First-principles data

compound	symmetry	case	theory	remark	result
free-standing 1T-ZrSe2 monolayer with one Zr atom replaced by vanadium	-	-	r²SCAN+rVV10 + SOC	depends on the cell's size; such values missed their lab check	double donor level (2+/+) above Ev -0.81 eV; double donor level (2+/+) below Ec 1.50 eV; (+2/+1) transition level referenced to vacuum -6.65 eV; donor level (+/0) above Ev -0.39 eV; donor level (+/0) below Ec 1.08 eV; (+1/0) transition level referenced to vacuum -6.22 eV
reaction of the F⁻ anion with the silicon nitride model compound Si(OH)3-N(SiH3)2 to break the Si–N bond under aqueous conditions	-	microsolvated by 3 extra waters, 1 mol/L etchant, associative route	LC-ωPBE-D3(BJ)/SMD//B3LYP-D4	this method missed its lab check	ΔG of the reactant complex vs. separated reactants (25 °C) 16.4 kJ mol⁻¹; Gibbs free energy of the first transition state (Si-F bond formation) relative to the separated reactants at 25 °C 48.5 kJ mol⁻¹; free energy of intermediate 1 (adduct) at 25 °C with respect to the separated reactants 34.3 kJ mol⁻¹; Gibbs free energy of the second transition state (H transfer) relative to the separated reactants at 25 °C 83.6 kJ mol⁻¹; Gibbs free energy of the second intermediate (adduct) relative to the separated reactants at 25 °C 82.8 kJ mol⁻¹; relative free energy of the product complex (PC) at 25 °C, with the sum of the isolated reactants set to zero 14.4 kJ mol⁻¹
amorphous SiOCN (hydrogen content 11 at.%, cell composition Si40O40N18C10H14)	-	one CO molecule, at the minimum-energy site of one simulation cell, centre 3.05 Å from the closest atom of the guest-free glass, closest contact C···H = 2.34 Å	rev-vdW-DF2 on r²SCAN+rVV10 geometries	not checked against measurements; the glass is a bond-switching model; for the intact gas, which may also react with the glass	dissolution energy (referenced to the free gas, negative if favorable) -0.37 eV
C	Fd-3m	Si on C's site, neutral, 1e20 defects/cm³	PBEsol (partly with r²SCAN force constants) + T-matrix and Boltzmann transport	the same calculation in r2SCAN missed its lab check	relative reduction in κph (300 K) 60 %; added lattice thermal resistivity Δ(1/κL) at 300 K 0.65 m K/kW
Ru(0001) (clean surface)	-	reaction SiMe3Cl → C3H8ClSi* + H* (by C-H scission; SiMe3Cl = chlorotrimethylsilane), 1.01 nm² supercell, gas pressure 10 Pa	transition-state theory on optB88-vdW//r²SCAN+rVV10	r2SCAN+rVV10 missed its lab check on sticking probabilities	Arrhenius Ea of the reaction from the adsorbed state at 250 °C 0.57 eV; log10 of the rate constant from the adsorbed state in s⁻¹ at 250 °C 6.8; common logarithm of the rate coefficient for the reverse process (per second) at 250 °C 3.5; lg of the reactive collision probability at the surface at 250 °C -2.6
(101)-oriented alpha-cristobalite SiO2 with a surface concentration of 4.9 NH2/nm2	-	reaction N-H* + AlMe3 → N-AlMe2* + CH4 (first ligand exchange), simulation cell of area 1.63 nm²	r²SCAN+rVV10	the surface is metastable, as it has a lower form	TS bond length of the new H-C bond 1.46 Å; TS bond length of the new Al-N bond 1.93 Å; TS bond length of the scissile N-H bond 1.32 Å; TS bond length of the scissile Al-C bond 2.16 Å; lower bound on the imaginary frequency of the transition state 1285 cm^-1
amorphous In-Ga-Zn oxide (In:Ga:Zn = 4:2:3)	-	O atom (bonded to 2 In and 2 Zn at 2.02 to 2.14 Å), defect-free, quenched sample 6	LAK on r²SCAN geometries	such values missed their lab check; a learned potential made the glass	¹⁷O quadrupole coupling constant (C_Q) -2.59 MHz
surface reaction Mo(NH)(OH)(ads) → Mo(OH)N(ads) + H(ads) on the Mo/N-terminated (001) plane of β-Mo2N	-	-	RPBE//rev-vdW-DF2	this method puts whole depositions too far uphill	ΔE_rxn (species adsorbed separately) 0.21 eV